First-principles data

crystal & space group & system & functional & remark & result \\
\hline
zinc-blende gallium phosphide & - & Ga monovacancy, charge -1, spin 1, about C3v symmetry, nucleus: Ga with 4 P at 2.33 to 2.39 Å, 4.44 Å from the atom with the most spin, mean of 3 alike & HSE06 & - & Voronoi atomic spin population ρ 0.004 electrons; net p-electron spin within the atom's projector augmented-wave sphere 0.004 electrons; d-orbital spin population in the atom's PAW sphere 0.001 electrons \\
reduced-density amorphous InGaZnO4 (ρ = 5.24 g cm⁻³) & - & Zn atom (bonded to 4 O; 3.96 Å from the defect) at an O vacancy holding one H (charge +1; as H on metal; the missing O was bonded to 2 Ga and 1 Zn; nearest metals Ga at 1.7 Å, Zn at 1.8 Å, Ga at 2.8 Å, Zn at 3.4 Å and Ga at 3.7 Å) & r2SCAN & such values missed their lab check; a learned potential made the glass; the structure isn't a minimum in HSE06; includes a lasting rearrangement of the glass & zinc-67 quadrupolar coupling C_Q 21.8 MHz; asymmetry η_Q of the quadrupole coupling tensor 0.69 \\
amorphous HfF4 & - & reaction Hf(TMEDA)* + 4 F* → Hf vacancy + HfF4(TMEDA)(g) (TMEDA = tetramethylethylenediamine) at a top Hf atom (originally bonded to 6 F), 1.39 nm² cell & RPBE//r2SCAN+rVV10 & not checked against measurements; one site of one small amorphous model & E_des(etch product) -0.20 eV \\
gas-phase protolysis Ru(C2H5)Cp(CO)2 + H2O2 → Ru(OOH)Cp(CO)2 + C2H6 & - & - & ωB97M-V//ωB97X-D3(BJ) & this method missed its lab check on transition metals' reaction enthalpies & enthalpy change of the reaction at 298 K -18.5 kJ/mol; Gibbs free energy of reaction at 100 °C and 1 bar -16.9 kJ/mol; Gibbs free energy of reaction at 200 °C and 1 bar -16.3 kJ/mol; Gibbs free energy of reaction at 300 °C and 1 bar -15.6 kJ/mol; Gibbs free energy of reaction at 400 °C and 1 bar -14.9 kJ/mol \\
alpha-quartz SiO2 & P3221 & Sb on Si's site, net spin 0 μB at charge +1 and 1 μB at charge 0 & HSE06 & one vibration describes it poorly; such barriers missed their lab check, and real ones can be far lower & height of the crossing point above the initial-state minimum in the configuration coordinate diagram, hole capture at q = 0 0.56 eV; Marcus barrier for hole capture in charge state 0 0.43 eV \\
In-Ga-Zn oxide (amorphous, 3:1:2 metal atomic ratio) & - & O atom (bonded to 1 In, 1 Ga and 1 Zn at 1.85 to 2.08 Å) (the higher in coupling of 2 such), defect-free, quenched sample 6 & r2SCAN with semicore states & such values missed their lab check; a learned potential made the glass & ¹⁷O quadrupolar coupling constant C_Q 5.11 MHz \\
6-cation-layer rutile (P42/mnm) TiO2(100) slab in vacuum & - & 2×2 cell, with 3 H2O taken up on each face per 54 Å² cell & r2SCAN+rVV10 & not checked against measurements & layer-averaged cation Bader charge (cation layer 1 from the surface, mean of top and bottom) 2.31 e; layer-averaged cation Bader charge (cation layer 2 from the surface, mean of top and bottom) 2.36 e; layer-averaged cation Bader charge (cation layer 3 from the surface, mean of top and bottom) 2.36 e \\
fcc Ir Σ11 (113)[1-10] symmetric tilt GB with Co at the boundary & - & substituting for Ir, 1.17 solute atoms per nm² & LDA & - & Co solute magnetic moment 1.12 Bohr magnetons \\
ruthenium (Ru) & P63/mmc & vacancy-assisted Mo migration, on Ru's site, paired with a vacancy of Ru & r2SCAN & this method missed its lab check on differences between solutes & Q with thermal equilibrium vacancies 5.13 eV; Q at fixed vacancy concentration 2.31 eV \\
diamond cubic silicon & - & Nb at a substitutional site, charge -1, 2 unpaired electrons, no free-carrier scattering & HSE06 (partly with r2SCAN force constants) + T-matrix and Boltzmann transport & the same calculation in r2SCAN missed its lab check on dopants that give free carriers; leaves out scattering by the defect's spin or reorientation; from a small supercell, whose images affect the defect strongly & concentration of defects at which the phonon thermal conductivity at 300 K falls by 10% 2.6e+18 per cm³; concentration of defects at which the phonon thermal conductivity at 300 K falls by 50% 5.7e+19 per cm³ \\
dissociation of an isolated YO(OH) molecule into Y(OH) and O⁻ upon capture of a free electron & - & - & r2SCAN-D4//ωB97X-D3(BJ) & not checked against measurements & minimum energy thermochemically required for the reaction at 0 K 5.15 eV \\
the gas-phase reaction Zr(N(CH3)2)3Cp → Zr(N(CH3)2)2Cp + N(CH3)2 & - & - & ωB97M(2)//PBE0-D3(BJ) & not checked against measurements & reaction enthalpy Δ_rH at T = 298 K 352.6 kJ/mol \\
Al(CH3O)I2 adsorbed on Al-terminated Al3Ta(110) & - & - & optB88-vdW//rev-vdW-DF2 & the same calculation in rev-vdW-DF2 missed its lab check on binding energies & harmonic ΔG_ads at 200 °C, 10 Pa -1.61 eV; harmonic ΔG_ads at 300 °C, 10 Pa -1.31 eV; harmonic ΔG_ads at 400 °C, 10 Pa -1.02 eV \\
a-In-Ga-Zn-O (In:Ga:Zn = 2:3:1) containing an H_i defect & - & mean over sites & HISS & a learned potential made the glass; not checked against measurements & (+1/-1) transition level below the conduction band minimum (only hydride configurations counted for charge -1) -0.48 eV \\
the reaction SiIOH* → OH* + SiI* on Si-terminated Mo3Si(110) & - & - & rev-vdW-DF2 & - & stretched O-Si bond length in the TS geometry (bond breaking) 2.21 angstrom; magnitude of the imaginary frequency at the transition state in the rigid-slab approximation 91 1/cm; net QTAIM charge on the adsorbate in the transition state -0.78 e; ZPE correction to the forward barrier -0.01 eV \\
an isolated pair of neutral Al and Ta atoms & - & lowest electronic state found, spin-unrestricted & scalar-relativistic MP2 & unlike r2SCAN's & difference between the numbers of majority- and minority-spin electrons at 1.6 Å 0.00; difference between the numbers of majority- and minority-spin electrons at 1.8 Å 0.00 \\
SrRu2P2 & I4/mmm & r2SCAN structure & HSE06 + Boltzmann transport with a constant mean free path & the same calculation in r2SCAN missed its lab check & low-field Hall coefficient R_0 for H ∥ a at T = 295 K 4.76 ×10⁻¹⁰ m³/C; low-field ordinary Hall coefficient R_H at 295 K for B ∥ c -6.85 ×10⁻¹⁰ m³/C; ordinary ⟨R_H⟩ (295 K, B → 0, orientation average) 0.890 ×10⁻¹⁰ m³/C \\
aqueous cleavage of the Si-H bond of Si(OSiH3)(SiH3)(OH)-H (a cluster model of silicon with oxygen) by OH⁻ & - & 3 further explicit waters, etchant at 1 mol/L, associative path & ωB97M-V/SMD//B3LYP-D4 & this method missed its lab check; the change with temperature is unreliable & Gibbs free energy barrier at 80 °C (largest rise from the reactants or any preceding minimum) 45.2 kJ/mol; log10 of the reaction rate per bond in 1/s from the Eyring equation at 80 °C with 1 M etchant 6.2 \\
amorphous Al2O3 with 7.2 OH per 100 Å² of surface & - & reaction O-H* + SiH2Cl2 → O-SiH2Cl* + HCl, 1.11 nm² cell, gas at 10 Pa & transition-state theory on rev-vdW-DF2//r2SCAN+rVV10 & this method missed its lab check on sticking probabilities; one patch of a glass that a learned potential made; other bonds change too; the saddle covers only part of the step; the slab has a lower form & log10(k_rev/s⁻¹) at 250 °C 7.6; log10 of the reaction probability per impingement at T = 250 °C 0.0 \\
vitreous HfO2 & - & one Ar atom, at one cell's lowest site, centred 1.68 Å from the nearest atom of the undisturbed glass, closest contact Ar to O 2.62 Å, at rest & r2SCAN+rVV10 & a learned potential made the glass; bonds of the glass change & harmonic vibrational frequency of the guest's highest mode with the glass atoms frozen 230 1/cm; harmonic wavenumber ν̃ of the 2nd highest guest mode in a rigid glass matrix 180 1/cm; 3rd highest harmonic frequency from the guest-only partial Hessian 170 1/cm \\
rock salt Ga0.75Sc0.25N with La on 4.17% of the cation sites & - & stress-free, one quasi-random Ga34Sc12La2N48 cell & HSE06 on r2SCAN+rVV10 geometries & the same calculation in r2SCAN+rVV10 missed its lab check & energy above the wurtzite phase 536.8 meV per formula unit \\
model ruthenium native oxide, disordered RuO2 on Ru(0001), OH density 3.8 per nm² & - & reaction HfCl4 → HfCl3* + Cl* at a full inhibitor layer of bis(dimethylamino)dimethylsilane (bound by SiMe2(NMe2)2 + H* → SiC4H12N* + C2H7N; 1.9 per nm²), less one molecule per cell,, 1.57 nm² cell, gas at 10 Pa & transition-state theory on r2SCAN+rVV10 & not checked against measurements; one patch of a glass that a learned potential made; with estimated vibrations & Arrhenius activation energy of the surface reaction starting from the adsorbed state at 250 °C 0.06 eV; log10 of the prefactor of the reaction from the adsorbed state in s⁻¹ at 250 °C 13.1; common logarithm of the forward reaction rate coefficient (per second, from the adsorbed state) at 250 °C 12.6; log10(k_rev/s⁻¹) at 250 °C 3.4; log10 of the reaction probability per impingement at T = 250 °C 0.0 \\
reaction 3 MoO2Br2(g) → Mo(s) + 2 MoOBr3(g) + 2 O2(g) & - & - & ωB97M-V with measured sublimation enthalpies & this method missed its lab check & reaction enthalpy at 298 K 7.96 eV \\
gas-phase bond fission of MgF(NH2) yielding Mg(NH2) + F & - & - & CCSD(T)//ωB97X-D3(BJ) & not checked against measurements & BDE(0 K) 6.15 eV \\